DFT results

With rev-vdW-DF2, we obtain for orthorhombic S6Se2W3Zr in Imm2 a volume of 20 Å³/atom.